Calculated properties

1. SrLaCuSe2S in Cmcm: HSE06 computed smallest direct band-gap energy Eg,dir 2.36 eV, computed fundamental gap including spin–orbit effects 1.95 eV
2. Cs6BaBr8 in R-3: r2SCAN+rVV10 computed smallest direct band-gap energy Eg,dir 4.72 eV
3. KEu2Si4O10F in P21/c: HSE06 computed smallest direct band-gap energy Eg,dir 2.05 eV
4. MgSO3 in P21/c: HSE06 computed smallest direct band-gap energy Eg,dir 6.44 eV, computed fundamental gap including spin–orbit effects 6.44 eV
5. Ba3CaCo2O8 in P-3m1: HSE06 computed smallest direct band-gap energy Eg,dir 3.16 eV
6. NiMn2O6 in P-31m: HSE06 computed smallest direct band-gap energy Eg,dir 2.88 eV
7. IrF4 in P21/c: HSE06 computed smallest direct band-gap energy Eg,dir 2.05 eV
8. Ra2ZnN2 in I4/mmm: HSE06 computed smallest direct band-gap energy Eg,dir 1.20 eV, computed fundamental gap including spin–orbit effects 0.98 eV, computed spin-orbit-corrected direct band-gap energy 1.03 eV
9. Er2Zn(SO4)2(TeO3)2 in P-1: HSE06 (remark: 4f levels left out) computed smallest direct band-gap energy Eg,dir 5.96 eV, computed fundamental gap including spin–orbit effects 5.79 eV, computed spin-orbit-corrected direct band-gap energy 5.91 eV
10. C16H12CdN10O6 in P-1: r2SCAN+rVV10 computed smallest direct band-gap energy Eg,dir 2.28 eV
11. RbVO2(SO4) in P212121: r2SCAN computed smallest direct band-gap energy Eg,dir 1.95 eV
12. Ag2NiBr6 in P21/c: HSE06 computed smallest direct band-gap energy Eg,dir 0.55 eV
13. NiGaCr4Se8 in F-43m: HSE06 computed smallest direct band-gap energy Eg,dir 0.84 eV
14. GeSCl in Cm: HSE06 computed smallest direct band-gap energy Eg,dir 2.64 eV, computed fundamental gap including spin–orbit effects 2.41 eV
15. In5As3S3 in Pmm2: GW (G₀W₀@r2SCAN) computed smallest direct band-gap energy Eg,dir 1.16 eV, VBM quasiparticle weight Z 0.76, quasiparticle residue at the bottom of the conduction band 0.77, computed fundamental gap including spin–orbit effects 1.14 eV, computed spin-orbit-corrected direct band-gap energy 1.14 eV
16. Sr2AlSbSe5 in Cmc21: HSE06 computed smallest direct band-gap energy Eg,dir 2.17 eV, computed fundamental gap including spin–orbit effects 1.83 eV, computed spin-orbit-corrected direct band-gap energy 2.07 eV
17. Au3SbS3 in R3c: HSE06 computed smallest direct band-gap energy Eg,dir 2.32 eV, computed fundamental gap including spin–orbit effects 1.91 eV, computed spin-orbit-corrected direct band-gap energy 2.11 eV
18. Ca3Rh2H12 in P-3m1: HSE06 computed smallest direct band-gap energy Eg,dir 4.15 eV, computed fundamental gap including spin–orbit effects 3.80 eV
19. NaDyP2S6 in P-1: HSE06 (remark: 4f levels left out) computed smallest direct band-gap energy Eg,dir 3.62 eV
20. C19H15NO5 in P-1: r2SCAN+rVV10 computed smallest direct band-gap energy Eg,dir 3.28 eV
21. C6H10CoO6 in C2/c: HSE06 computed smallest direct band-gap energy Eg,dir 3.66 eV
22. Tl2H2Se in C2/m: r2SCAN+rVV10 computed smallest direct band-gap energy Eg,dir 1.68 eV, computed fundamental gap including spin–orbit effects 0.85 eV
23. AlTi4S8 in F-43m: HSE06 computed smallest direct band-gap energy Eg,dir 1.04 eV
24. MgPtF6 in C2/m: HSE06 computed smallest direct band-gap energy Eg,dir 4.73 eV, computed fundamental gap including spin–orbit effects 4.57 eV, computed spin-orbit-corrected direct band-gap energy 4.66 eV